a-InGaZnO (In:Ga:Zn = 2:1:1), O atom (bonded to 2 In and 1 Ga at 1.83 to 2.14 Å), pristine, quenched model 4 by LAK on r2SCAN geometries (remark: such values missed their lab check; a learned potential made the glass) → ¹⁷O QCC (C_Q) 5.87 MHz
hydroxylated monoclinic ZrO2(-111), with 4.5 bridging OH per nm², reaction [C4H9S]* + HfCl4 → Cl* + [C4H9S]HfCl3 at a full inhibitor layer of butanethiol (bound by BuSH + OH* → C4H9S* + H2O; 3.0 per nm²), less one molecule per cell,, 1.33 nm² cell, gas at 10 Pa by transition-state theory on rev-vdW-DF2//r2SCAN+rVV10 (remark: not checked against measurements; from a constrained structure, not a true saddle; the adsorbed product is only the whole precursor, with a bridging ligand; the products lie above the transition state; the top may be a constrained point on the way into the layer; with estimated vibrations) → log10 of the net rate per site in s⁻¹ at 150 °C, for this reaction in the absence of competing ones -13.4, log10 of the net rate per site in s⁻¹ at 250 °C, for this reaction in the absence of competing ones -7.1, log10 of the net rate per site in s⁻¹ at 350 °C, for this reaction in the absence of competing ones -2.8
MoSi2 (I4/mmm), gallium dopant on a molybdenum site by PBEsol (remark: not checked against measurements; may not be converged with the cell's size) → formation energy above that of the most favorable Ga site, at the Mo-rich extreme where the formation energy of a native defect falls to zero 7.63 eV, formation energy above that of the most favorable Ga site, at the Si-rich extreme where the formation energy of a native defect falls to zero 0.00 eV, ΔEf relative to the most stable Ga site (midpoint chemical potentials) 3.32 eV
pristine surface of amorphous InGaZnO4, O atom (bonded to N) of intact adsorbed N2O, surface coverage 0.86 nm⁻² by r2SCAN+rVV10 (remark: one small patch, and a learned potential made the glass) → internuclear distance of the oxygen-nitrogen bond 1.16 Å, height relative to the topmost heavy atom of the surface before adsorption 2.2 Å
monoclinic HfO2 (P21/c), interstitial H next to interstitial N, net spin 0 μB at charge +2 and 1 μB at charge +1, in a metastable form at charge +2 by HSE06 (remark: one charge is never the lowest (negative U)) → (2+/+) CTL above the VBM 1.94 eV, (2+/+) CTL below the CBM 3.78 eV
initially clean bixbyite In2O3(111) with 0.6 O atoms per nm² each replaced by 2 Cl, periodic surface cell, 1.78 nm² in area by RPBE//r2SCAN+rVV10 → change in vacuum level on surface modification, aligned to the potential in the slab interior 0.24 eV
gas-phase dissociative ionization e⁻ + FeCp(CO) → Fe(CO)⁺ + Cp + 2 e⁻ by B2GP-PLYP-D3(BJ)//ωB97X-D3(BJ) (remark: not checked against measurements; spin-contaminated) → thermochemical onset at 0 K 10.24 eV
Si(100)-(2×1) passivated with one H per dimer atom, in which 3.4 H/nm² have been swapped for I, reaction H(surface) + 1/2 I2(g) → I(surface) + 1/2 H2(g), periodic surface cell, 1.18 nm² in area by rev-vdW-DF2//r2SCAN+rVV10 (remark: r2SCAN+rVV10 missed its lab check on metals) → coverage-averaged reaction energy, 0 → this coverage -0.97 eV